Simulation summary

1. gaseous CoCl2(C2H4)⁺, quintet, cation of: dichloro(ethylene)cobalt: ωB97X-D3(BJ) (remark: a ground state's spin is unsure) ZPE correction 1.533 eV
2. gaseous IrCp(N2)⁺, doublet, cation of: (cyclopentadienyl)(dinitrogen)iridium: ωB97X-D3(BJ) ZPE correction 2.531 eV
3. gaseous Fe(OAc)2⁺, sextet, cation of: bis(acetato)iron: ωB97X-D3(BJ) ZPE correction 2.810 eV
4. gaseous GaCl2(OH2)⁺, singlet, cation of: aquadichlorogallium: ωB97X-D3(BJ) ZPE correction 0.762 eV, lowest normal-mode frequency (harmonic) 122 1/cm, highest harmonic vibrational frequency 3838 1/cm
5. gaseous GeMeI2⁻, singlet, anion of: diiodo(methyl)germanium: ωB97X-D3(BJ) ZPE correction 1.019 eV, lowest normal-mode frequency (harmonic) 58 1/cm, highest harmonic vibrational frequency 3158 1/cm
6. gaseous TiCl4(SMe2)⁻, doublet, anion of: tetrachloro(dimethyl sulfide)titanium: ωB97X-D3(BJ) ZPE correction 2.264 eV
7. gaseous (SiMe2OMe)2O, name: 1,3-dimethoxytetramethyldisiloxane: ωB97X-D3(BJ) ZPE correction 6.552 eV
8. gaseous Pt(PF3)4, name: tetrakis(trifluorophosphine)platinum: ωB97X-D3(BJ) ZPE correction 1.169 eV